{"formula": "TaTiCo6", "sg": "Pmm2", "case": "+1% biaxial strain in the (001) plane", "xc": "DFT-PBEsol", "volume [Å³/atom]": 12}
{"formula": "SrTiH4", "sg": "R-3m", "xc": "WC", "volume [Å³/atom]": 10}
{"formula": "Sn5C2Ge3", "sg": "R3m", "xc": "PET-OMAD-S (machine-learned potential)", "volume [Å³/atom]": 23}
{"formula": "La2Zn5Sn3", "sg": "P-4m2", "xc": "DFT-PBEsol", "volume [Å³/atom]": 22}
{"formula": "VCr7", "sg": "I4/mmm", "case": "at 6 GPa", "xc": "MACE-MPA-0 (machine-learned potential)", "volume [Å³/atom]": 12}
{"formula": "CuNbS3", "sg": "R-3", "xc": "DFT-PBEsol", "volume [Å³/atom]": 17}
{"formula": "Fe7Ni", "sg": "Pmmm", "case": "-1.5% biaxial strain in the (001) plane", "xc": "MACE-MPA-0 (machine-learned potential)", "volume [Å³/atom]": 12}
{"formula": "NiSn2P3", "sg": "Cm", "xc": "DFT-r2SCAN", "volume [Å³/atom]": 22}